Simulation summary

Q: What does rSCAN give for Al₅GaP₄As₂ in Cm?
A: The harmonic mean of the directional hole effective masses is 0.379 mₑ.

Q: What does DFT-PBEsol give for Al2SSe2 in Cc (remark: doubtful)?
A: The harmonic mean of the directional hole effective masses is 0.744 mₑ.

Task: estimate the DFT-PBEsol result for BaCu2Se2 in Pnma (-1.5% biaxial strain in the (001) plane).
Answer: harmonic mean of the directional hole effective masses 0.297 mₑ, median optical transition energy 3.649 eV, ΔE vs. the undeformed cell 3.920 meV atom⁻¹ and average in-plane normal stress (+ tensile, − compressive) -1.998 GPa

Task: estimate the DFT-PBEsol result for Al₃GaAs₂P₂ in Pm (remark: doubtful).
Answer: harmonic mean of the directional hole effective masses 0.267 mₑ

Task: estimate the LAK result for CuAlC4N4 in P-43m (remark: doubtful).
Answer: harmonic mean of the directional hole effective masses 5.153 mₑ

Q: What does DFT (LDA) give for CAuClSe in Cmcm (-1.5% biaxial strain in the (010) plane, other dimensions held)?
A: The harmonic mean of the directional hole effective masses is 1.269 mₑ.

Q: What does DFT (r2SCAN) give for YAgS₂ in R3m?
A: The harmonic mean of the directional hole effective masses is 0.605 mₑ and the median optical transition energy is 5.825 eV.

Task: estimate the rVV10 result for C₁₂H₆N₂O₂S in P2₁/c (at 6 GPa) (remark: doubtful: the cell isn't fully relaxed).
Answer: harmonic mean of the directional hole effective masses 2.381 mₑ

Task: estimate the BEEF-vdW result for theta-Al₂O₃ in C2/m (+1.2% uniaxial strain along [100]).
Answer: harmonic mean of the directional hole effective masses 4.432 mₑ, ΔE vs. the undeformed cell 0.762 meV atom⁻¹ and longitudinal stress in uniaxial tension (+) or compression (−) 2.336 GPa

Task: estimate the PBEsol+U result for GaNiF₅ in Immm (on the lattice of ZnGaF5) (remark: doubtful).
Answer: harmonic mean of the directional hole effective masses 5.138 mₑ

Task: estimate the AK13 result for Mg₂BaSi₂O₇ in C2/c (+2% uniaxial strain along [100]) (remark: doubtful).
Answer: harmonic mean of the directional hole effective masses 7.046 mₑ

Task: estimate the DFT (r2SCAN) result for Cd₆MgS₇ in R3m (-0.75% biaxial strain in the (0001) plane).
Answer: harmonic mean of the directional hole effective masses 0.488 mₑ, ΔE vs. the undeformed cell 1.012 meV atom⁻¹ and average in-plane normal stress (+ tensile, − compressive) -0.733 GPa

Q: What does rSCAN give for scheelite-type TcKO₄ (-1.6% biaxial strain in the (001) plane) (remark: doubtful)?
A: The harmonic mean of the directional hole effective masses is 4.519 mₑ.

Task: estimate the TASK result for Zn₃SeTe₂ in Cc.
Answer: harmonic mean of the directional hole effective masses 0.290 mₑ

Q: What does DFT (r2SCAN) give for Sc₂S₂Te in Immm (-1.5% biaxial strain in the (001) plane)?
A: The harmonic mean of the directional hole effective masses is 0.281 mₑ, the ΔE vs. the undeformed cell is 5.259 meV atom⁻¹ and the average in-plane normal stress (+ tensile, − compressive) is -2.169 GPa.

Q: What does TPSS give for Al₆Si₅ in R-3c (+2% uniaxial strain along [0001], other dimensions held)?
A: The harmonic mean of the directional hole effective masses is 0.361 mₑ, the ΔE vs. the undeformed cell is 3.997 meV atom⁻¹ and the longitudinal stress in uniaxial tension (+) or compression (−) is 3.332 GPa.